With r²SCAN+rVV10, we obtain for a free-standing (100) film of 6 cation layers cut from polar orthorhombic (Pca21) HfO2 (polar axis c, with 2 NH3 taken up on each face per 25 Å² cell) (remark: not checked against measurements; it may have no barrier to the lower form; only metastable) an interlayer relaxation between cation layers 1 and 2 relative to the bulk (numbered from the surface, averaged over both faces) of 0.5 %, an interlayer relaxation between cation layers 2 and 3 relative to the bulk (numbered from the surface, averaged over both faces) of 0.3 % and an interlayer relaxation between cation layers 3 and 4 relative to the bulk (numbered from the surface, averaged over both faces) of 0.2 %.